First-principles data

clean (110) facet of NiAl, ordered monolayer of the phosphonic acid C6H7O3P (R-PO(OH)2 → RPO3* + H2, R = phenyl), 3.46 molecules per nm², 2 per cell / r2SCAN+rVV10 on rev-vdW-DF2 geometries (remark: not checked against measurements; the molecules pull a cation off the surface, and may etch it) / energy change per molecule on reaction of the gas with the uncoated surface (negative if energy is released) -3.23 eV
gas-phase dissociative ionization e⁻ + V(OH)(OEt)3 → V(OEt)3 + OH⁺ + 2 e⁻ / B2GP-PLYP-D3(BJ)//ωB97X-D3(BJ) (remark: not checked against measurements) / Eth (thermochemical, 0 K) 17.09 eV
hydroxylated α-Al2O3(1-102), with 4.1 terminal OH and 4.1 bridging OH per nm², Si atom (in Cl3Si; bonded to 3 Cl, and to O of the surface) of reacted SiCl4 (split into Cl3Si (on O) and Cl (on Al)), coverage 0.82 per nm² / r2SCAN+rVV10 (remark: other products may be lower) / minimum bond distance r_min(Si–Cl) 2.01 Å / longest Si–Cl bond length 2.05 Å / Si(adsorbate)-O(surface) bond distance 1.63 Å / vertical position with respect to the top non-H surface atom prior to adsorption 1.4 Å
In-Ga-Zn oxide (amorphous, 1:3:6 metal atomic ratio), O atom (bonded to 2 Ga and 1 Zn at 1.81 to 1.97 Å), defect-free, quenched sample 7 / r2SCAN meta-GGA (remark: such values missed their lab check; a learned potential made the glass) / ¹⁷O quadrupole coupling constant (C_Q) 4.64 MHz / asymmetry parameter η of the electric field gradient tensor 0.59
monoclinic HfO₂, (La_{Hf}–Zr_{Hf}) defect complex, charge +1, spin 1, about C1 symmetry, nucleus: O with 2 Hf at 2.05 to 2.11 Å, 1 O at 2.10 Å and 1 La at 2.34 Å, 3.36 Å from the atom with the most spin / HSE06 hybrid DFT / smallest-magnitude principal value of the ¹⁷O hyperfine tensor 11.9 MHz / ¹⁷O A-tensor eigenvalue of intermediate magnitude 12.7 MHz / largest-magnitude principal value of the ¹⁷O hyperfine tensor -110 MHz / A_iso^core(¹⁷O) 35.0 MHz
amorphous In-Ga-Zn oxide (In:Ga:Zn = 2:1:3), H atom (neighbours Ga at 1.61 Å (which has 3 O), In at 2.07 Å (4 O); nearest O at 2.63 and 2.65 Å) at interstitial H (charge -1; as H on metal; nearest metals Ga at 1.6 Å, In at 2.1 Å, In at 2.9 Å, Zn at 3.4 Å and Ga at 3.7 Å) / r2SCAN meta-GGA (remark: such values missed their lab check, which had only other elements; a learned potential made the glass; usually not the lowest form at this charge; includes a lasting rearrangement of the glass) / ²H quadrupolar coupling constant (C_Q) 0.070 MHz / asymmetry parameter η of the electric field gradient tensor 0.23
a free-standing (112) film of 8 cation layers cut from tetragonal (P42/nmc) Hf0.5Zr0.5O2, indexed on a 3.6 × 3.6 × 5.2 Å cell, Hf and Zr in alternate planes, with 1 NH3 taken up on each face per 37 Å² cell / PBEsol on r2SCAN+rVV10 geometries (remark: not checked against measurements; it may have no barrier to the lower form; only metastable) / specific surface energy (mean of both faces, relative to the crystal and free NH3 at 0 K) 0.93 J/m2 / energy above the monoclinic bulk (space group P21/c), with NH₃ referenced to the free molecule at 0 K 373.1 meV per cation
In-Ga-Zn oxide (amorphous, 2:1:1 metal atomic ratio), O atom (bonded to 2 In, 1 Ga and 1 Zn; 4.00 Å from the defect) at an O vacancy with one H 2.2 Å away (charge -1; as H on metal; the missing O was bonded to 1 In and 2 Ga; the metals nearest to the vacant site are Ga at 1.0 Å, Ga at 1.8 Å, In at 2.7 Å, In at 3.0 Å and Zn at 3.4 Å) / r2SCAN meta-GGA (remark: not checked against measurements; a learned potential made the glass; metals trap two of the electrons, and in HSE06 such forms are almost never as stable as charge +1; without the cell's charged background, about 0.2 eV higher per unit of positive charge; with the core hole its sign may differ) / initial-state chemical shift of the O 1s binding energy from its mean in the defect-free film 0.02 eV / defect-induced initial-state shift in the O 1s binding energy of the same atom -0.48 eV
N on Si's site near the interface of SiO2 on Si0.75Ge0.25(001) strained to Si, 3.8 Å into the Si0.75Ge0.25 from interface 1 / r2SCAN meta-GGA (remark: one site in one model; the same calculation in HSE06 missed its lab check) / thermodynamic charge-state transition energy (0/-1) from the valence band top of Si₀.₇₅Ge₀.₂₅ 0.20 eV
2H-AlN, (Be_{Al}–Si_{Al}) defect complex, charge +1, Cs symmetry, atom: the defect's Si, with 4 N as neighbours / r2SCAN meta-GGA / single-atom spring constant k_max along the stiffest direction with all other atoms clamped 31.3 eV/Å² / self-force constant along the middle principal axis with the rest of the lattice frozen 31.0 eV/Å² / smallest eigenvalue of the on-site force-constant matrix with all other atoms held fixed 30.3 eV/Å²
amorphous In-Zn-O with In:Zn = 1:3, Zn atom (neighbours O at 1.93, 1.94 and 1.96 Å; H at 1.68 Å; nearest metal Zn at 2.70 Å; 1.68 Å from the defect) at interstitial H (charge -1; as H on metal; nearest metals Zn at 1.7 Å, In at 1.9 Å, Zn at 2.2 Å, In at 2.5 Å and Zn at 2.9 Å) / r2SCAN meta-GGA (remark: not checked against measurements; a learned potential made the glass; usually not the lowest form at this charge; without the cell's charged background, about 0.2 eV higher per unit of positive charge; with the core hole its sign may differ) / initial-state chemical shift of the Zn 1s binding energy from its mean in the defect-free film 0.34 eV / defect-induced initial-state shift in the Zn 1s binding energy of the same atom -0.47 eV
near-interface O vacancy in Al₂SiO₅/GaN(0001), 2.4 Å into the amorphous Al2SiO5 from interface 1, the Ga face, (0001), of GaN against Al2SiO5, total charge +1, reaction: among the atoms of Si-H-Si, a step that breaks O-Al, O-Si, O-Al and Si-H and forms O-H, Al-O and Si-Si / HISS (remark: one path at one site in one model; a more direct path may be much lower; not checked against measurements) / forward barrier height 3.13 eV